Computed values

r²SCAN gives tetragonal PtBa₃O₄ [I4/mmm, tetragonal] ((001) biaxial strain, ε = +1%) an average volume per atom of 18.5 Å³ per atom.
r²SCAN predicts that wolframite-type VInO₄ ((001) biaxial strain, ε = -3%) has a unit cell dimension a of 4.596 Å, a lattice constant b of 5.462 Å, a cell parameter along the c axis of 5.073 Å, a mass density of 6.001 g/cm^3, an average nearest-neighbor distance ⟨dNN⟩ of 1.824 Å and a shortest bond length from In to its first coordination sphere of 2.059 Å. In experiments on unstrained VInO4 (phase not stated), the density is 4.61 g/cm³ (crystalline phase).
HSE06+D3 gives hexagonal YHBrI [P6₃mc, hexagonal] a unit cell dimension a of 3.898 Å, a cell parameter along the c axis of 15.09 Å, a mass density of 4.961 g/cm^3, an average nearest-neighbor distance ⟨dNN⟩ of 2.625 Å, a shortest bond length from Y to its first coordination sphere of 2.251 Å and a distance from yttrium to the furthest atom in its first coordination sphere of 2.251 Å.
HISS gives XA-type CoFe₂Si ((001) biaxial strain, ε = -0.75%) (remark: doubtful: the cells may be in different spin or electronic states, so their differences needn't come from the stated change) an average volume per atom of 11.7 Å³ per atom.
PBEsol predicts that orthorhombic VW₂Si₂Ge [Cmmm, orthorhombic] (at the lattice parameters of Ti₂VSi₂Ge) has a DOS within ~0.2 eV of EF of 0.670 states/eV per atom, a polarization-averaged intraband plasma energy of 6.773 eV and an orientation-averaged ρλ product of 6.751 10⁻¹⁶ Ω m².
SevenNet-l3i5 (machine-learned potential) predicts that rhombohedral YTi₂S [R3m, rhombohedral] has an average volume per atom of 20.9 Å³ per atom.
r²SCAN gives orthorhombic NiCuPt₁₀ [Imm2, orthorhombic] a DOS within ~0.4 eV of EF of 1.248 states/eV per atom, a spin polarization ratio near the Fermi energy of -21.24 % and a largest atomic spin magnetic moment of 1.139 μ_B.
r2SCAN+D3(BJ) gives monoclinic N₂S₃O [Cc, monoclinic] a formation energy per atom of 0.05 eV/atom.
rVV10 predicts that orthorhombic YLaTe₂N₆ [Amm2, orthorhombic] has a DOS within ~0.2 eV of EF of 0.273 states/eV per atom.
r²SCAN predicts that tetragonal In₂CuAgTe₄ [I4̄, tetragonal] has a unit cell dimension a of 6.355 Å, a cell parameter along the c axis of 12.73 Å, a mass density of 5.886 g/cm^3 and an average nearest-neighbor distance ⟨dNN⟩ of 2.674 Å.
PET-OMat-S (machine-learned potential) gives trigonal Cd₂B [P3̄m1, trigonal] a lowest ω_opt(Γ) (< 0 if imaginary) of 31.05 cm^-1.
vdW-DF gives rhombohedral ordered Rb₀.₅K₀.₅H [R3m, rhombohedral] (remark: without LO-TO splitting) a highest phonon wavenumber at q = 0 (without LO–TO splitting) of 770 cm^-1.
MGGAC predicts that Ag2AuGaF6 [C2/m] has an effective mass of electrons of 0.95 m₀.
HSE06+D3(BJ) gives rhombohedral GeBiTe₃ [R3̄, rhombohedral] a formation energy per atom of -0.17 eV/atom.
r²SCAN gives Au5Ag [Cmmm] (-1% uniaxial strain along [010]) a distance from silver to the furthest atom in its first coordination sphere of 2.910 Å and a mean transverse strain ε_trans of 0.457 %.
LDA (VWN) predicts that tetragonal AuCuLu₁₀ [I4/mmm, tetragonal] has a DOS within ~0.4 eV of EF of 1.293 states/eV per atom.